Simulation summary

* reaction Al(CH3)3* → Al(CH3)2* + CH3* on Al-terminated θ-CuAl2(001) precovered with 1.6 hfac per nm², 1.83 nm² cell, hfac: hexafluoroacetylacetonate: RPBE//rev-vdW-DF2 (remark: the barrier may be far too high, as the path may not begin at the reactant's lowest pose; the surface itself rearranges; the layer rearranges into a higher form than its reference, and a lower one may exist; the clean surface's cell may differ in width) energy of the transition state less that on the clean surface, both relative to the gas 0.55 eV
* Sn adatom on free-standing 1H-MoS₂ monolayer with a MoS_3 vacancy cut from the upper face, one Mo removed with three of its S neighbours: r²SCAN+rVV10 (remark: not checked against measurements; leaving the opening costs more) barrier to pass through the sheet from where it lands (from above) 0.47 eV, barrier to pass through the sheet from where it lands (from below) 0.71 eV
* Mo in place of one Nb atom 4.1 Å below the Si-terminated NbSi2(10-12) surface: rev-vdW-DF2 height of Mo above the clean surface's top atoms -4.16 Å, displacement of Mo from the lattice site 0.02 Å, distance from Mo to the nearest Si 2.59 Å, Bader charge of Mo 0.22 e, largest displacement of a host atom 0.04 Å
* gaseous Mo(iPrCp), name: (isopropylcyclopentadienyl)molybdenum: PBE0-D3(BJ)//ωB97X-D3(BJ) (remark: not checked against measurements) adiabatic ionization energy (the cation is rearranged) 5.48 eV, vertical electron affinity 0.81 eV, adiabatic electron affinity 0.97 eV, anion vertical detachment energy 1.08 eV